With r2SCAN, we obtain for a Si dangling bond (backed by three Si) with added S near the interface of SiO2 on Si0.75Ge0.25(001) strained to Si (0.8 Å from interface 2 on the Si0.75Ge0.25 side) (remark: one site in one model; one charge is only metastable; a lower structure may be missing; the passivant also bonds to other atoms; the defect moves or rebonds away from this site; a nearby site is lower; the same calculation in HSE06 missed its lab check) a +1/0 trap level above the Si0.75Ge0.25 valence band edge of 0.92 eV.
With r2SCAN, we obtain for a Si vacancy with added 2 H near the interface of pseudomorphic Si0.75Ge0.25 on Si(001) (3.4 Å into the Si0.75Ge0.25 from interface 1) (remark: one site in one model; one charge is only metastable; the same calculation in HSE06 missed its lab check) a -1/-2 trap level above the Si0.75Ge0.25 valence band edge of 0.81 eV.